Ba2Te2Se3S (#42) was studied in LDA (remark: doubtful: it includes the strain energy of another functional's geometry), where its enthalpy of mixing ΔH_mix from the P4mm end members BaTeSe2 and BaTeS2 equals 7.035 meV/atom.
Within r2SCAN, cesium gold arsenide (Cs2AuAs) (#63) ((001) biaxial strain, ε∥ = +1.5%, ε⊥ = 0) is found to have a lowest optical phonon frequency at Γ (imaginary shown as negative) of 30.22 cm-1.